DFT results

formula & symmetry & case & theory & result \\
\hline
GeZrSSe3 & P1 & - & DFT-LDA & density of states within about 0.4 eV of the Fermi energy 0.208 states/eV per atom \\
Zr$_{5}$TaSb$_{2}$ & C2/c & neutral Sb on the Ta site, 32-atom cell & r²SCAN & density of states within about 0.4 eV of the Fermi energy 0.782 states/eV per atom \\
ZrCu$_{7}$Al$_{5}$ & Cm & Cd replacing Al (next to 5 Al, 8 Cu and 1 Zr), 1 in 10 & r2SCAN-L & density of states within about 0.4 eV of the Fermi energy 0.310 states/eV per atom \\
Y8C3N & R-3m & neutral Y vacancy (next to 2 C and 1 N), 24-atom cell & DFT-LDA & density of states within about 0.4 eV of the Fermi energy 0.838 states/eV per atom \\
MgHf$_{5}$Ir$_{6}$ & C2/m & Fe replacing Ir (next to 6 Hf, 4 Ir and 2 Mg), 1 in 12 & HSE & density of states within about 0.4 eV of the Fermi energy 0.308 states/eV per atom \\
YHfNi2Al4 & Amm2 & - & GGA-PBEsol & density of states within about 0.4 eV of the Fermi energy 0.363 states/eV per atom \\
CuPtF6 & R-3 & Rh substituting for Pt, 1 in 4 & r²SCAN & density of states within about 0.4 eV of the Fermi energy 0.350 states/eV per atom; spin polarisation near the Fermi level -71.84 %; net spin magnetic moment per cell 5 μ_B; largest local magnetic moment (spin contribution) 0.858 μ_B \\
T′-La$_{2}$CuO$_{4}$ & - & Na replacing La, 1 in 10 & HSE & density of states within about 0.4 eV of the Fermi energy 0.396 states/eV per atom \\
Ag3Sn & I4/mmm & - & TM & density of states within about 0.4 eV of the Fermi energy 0.290 states/eV per atom \\
TiSb$_{4}$ & Cmmm & - & rMS-RPBEl & density of states within about 0.4 eV of the Fermi energy 0.717 states/eV per atom \\
Ba3NiN2O & P4/mmm & Cl substituting for O, 1 in 4 & GGA-PBEsol & density of states within about 0.4 eV of the Fermi energy 0.382 states/eV per atom; spin polarisation near the Fermi level -31.39 %; net spin magnetic moment per cell 6.968 μ_B; largest local magnetic moment (spin contribution) 0.832 μ_B \\
TiMnCu$_{4}$In$_{2}$ & P4/mmm & - & GGA-PBEsol & density of states within about 0.4 eV of the Fermi energy 0.424 states/eV per atom; spin polarisation near the Fermi level 4.96 %; largest local magnetic moment (spin contribution) 3.684 μ_B \\
Zr$_{2}$TaWC$_{4}$ & P2/m & neutral Zr vacancy (site 1 of 2), 32-atom cell & r2SCAN+SOC & density of states within about 0.4 eV of the Fermi energy 0.269 states/eV per atom \\
Au$_{6}$Cu$_{5}$ & Immm & - & BEEF-vdW & density of states within about 0.4 eV of the Fermi energy 0.289 states/eV per atom \\
Ru$_{3}$Co$_{3}$Ge$_{2}$Si$_{4}$ & Amm2 & - & HSE & density of states within about 0.4 eV of the Fermi energy 0.217 states/eV per atom; spin polarisation near the Fermi level 33.26 %; largest local magnetic moment (spin contribution) 1.393 μ_B \\
A15 Ti$_{3}$Sb & - & Ga replacing Sb, 25% Ga & GGA-PBEsol & density of states within about 0.4 eV of the Fermi energy 1.485 states/eV per atom \\